r²SCAN gives As_i in C2 Hf3 O1 (C2/m) (remark: with one O atom pushed out of its site, with the framework broken) an interstitial arsenic binding energy of -2.29 eV.